First-principles data

vdW-DF2 predicts that CdLa3O (Pm-3m, no. 221) (remark: without LO-TO splitting) has a highest optical phonon frequency at Γ of 307 cm⁻¹.